r2SCAN+D4 predicts that Cu$_{2}$Pt$_{3}$B [Cmcm] has a bulk modulus B of 222 GPa.
r2SCAN gives TaAlSrO$_{5}$ [C2/c] a bulk modulus B of 129 GPa.
r2SCAN+rVV10 gives SnMgAg$_{2}$Te$_{4}$ [I$\bar{4}$2m] a bulk modulus B of 43 GPa.
r2SCAN gives Cu$_{3}$Ir [Pnma] a bulk modulus B of 203 GPa.
r2SCAN+rVV10 gives GdBi<sub>10</sub>CrGe<sub>12</sub>Te<sub>36</sub> [C2, No. 5] a bulk modulus B of 23 GPa.
r2SCAN gives Ru$_{8}$Ag$_{8}$O$_{27}$ [P$\bar{1}$] a bulk modulus B of 69 GPa.
r2SCAN gives ZnRb$_{2}$SiH$_{6}$ [P6$_{3}$mc] a bulk modulus B of 7 GPa.
r2SCAN gives Yb2LuNbO6 [P21/c] a bulk modulus B of 168 GPa.
r2SCAN+rVV10 predicts that Zn$_{2}$Mg$_{9}$As$_{4}$Te$_{5}$ [R$\bar{3}$m] has a bulk modulus B of 58 GPa.
r2SCAN+rVV10 gives LaCaTe$_{2}$ [P4/mmm] a bulk modulus B of 51 GPa.
r2SCAN+rVV10 gives Pb$_{5}$La$_{8}$Sb [I$\bar{4}$] a bulk modulus B of 51 GPa.
r2SCAN gives Be$_{3}$AsN [Pm$\bar{3}$m] a bulk modulus B of 153 GPa.
r2SCAN predicts that Hf35TlSn3GeC28Sb10 [R3] has a bulk modulus B of 53 GPa.
PBEsol predicts that AlPt$_{2}$Ge [P2$_{1}$/c] has a bulk modulus B of 168 GPa.
r2SCAN gives Ba2PtAu2 [C2/m] a bulk modulus B of 48 GPa.
r2SCAN gives Ba$_{8}$Ti$_{4}$O$_{17}$ [P1] a bulk modulus B of 64 GPa.
r2SCAN gives InBaI$_{3}$ [P6$_{3}$/m] a bulk modulus B of 26 GPa.
r2SCAN gives ordered In$_{1.5}$Ga$_{0.5}$O$_{3}$ [R$\bar{3}$] a bulk modulus B of 178 GPa.
r2SCAN gives Ta$_{2}$Zr [P6$_{3}$/mmc] a bulk modulus B of 158 GPa.
r2SCAN predicts that GaVTiC [Pnma] has a bulk modulus B of 171 GPa.
r2SCAN+rVV10 gives HgCu$_{2}$SiSe$_{2}$S$_{2}$ [C2] a bulk modulus B of 77 GPa.
r2SCAN gives La3Ge2Si [Cmcm] a bulk modulus B of 68 GPa.
r2SCAN predicts that NaY5W12O32 [P2/m] has a bulk modulus B of 144 GPa.
r2SCAN gives CdNiTi2O7 [Cmcm] a bulk modulus B of 220 GPa.
r2SCAN predicts that Hf$_{3}$NaN$_{4}$ [P6$_{3}$mc] has a bulk modulus B of 165 GPa.
r2SCAN gives TaAlO$_{4}$ [P4$_{2}$/n] a bulk modulus B of 118 GPa.
r2SCAN+rVV10 predicts that Rb<sub>2</sub>KMg<sub>2</sub>F<sub>7</sub> [I4/mmm, tetragonal] has a bulk modulus B of 60 GPa.
r2SCAN+rVV10 predicts that Ga$_{3}$Hf$_{6}$Ge$_{6}$SiTe$_{2}$ [Imm2] has a bulk modulus B of 71 GPa.
r2SCAN+U predicts that TaTiCrO$_{6}$ [P4$_{2}$nm] has a bulk modulus B of 235 GPa.
r2SCAN+rVV10 predicts that In5As3Te2 [P3m1] has a bulk modulus B of 38 GPa.
r2SCAN+rVV10 predicts that Zn$_{2}$YNaS$_{4}$ [P$\bar{3}$m1] has a bulk modulus B of 60 GPa.
r2SCAN predicts that ZrTe$_{2}$O$_{6}$ [P2$_{1}$/c] has a bulk modulus B of 37 GPa.